First-principles data

With r²SCAN+rVV10 with HSE06 band edges, we obtain for the As_Se defect in 2H-molybdenum diselenide (space group P6_3/mmc) (remark: this method missed its lab check) a highest stable charge q of 0.00 e and a lowest stable charge state q of -1 e.